crystal, space group, theory, result
Hg3MgS2Te2, "Amm2, No. 38", PBEsol, formation energy -0.37 eV per atom
Sn5SSe2Te2, "R3m, No. 160", PBEsol, shear modulus (Hill average) 30.62 GPa; Young's modulus (Hill average) 76.97 GPa; elastic constant C11 92.66 GPa; elastic constant C12 26.89 GPa; elastic constant C13 40.72 GPa; elastic constant C33 72.85 GPa